First-principles data

- CdSnGeZnO<sub>4</sub> in Pm: DFT-PBEsol (remark: doubtful: the cell and its end members may not have kept one structure) ΔH<sub>mix</sub> relative to CdSn<sub>2</sub>ZnO<sub>4</sub> (Pm) and CdGe<sub>2</sub>ZnO<sub>4</sub> (Pm) 24.21 meV/atom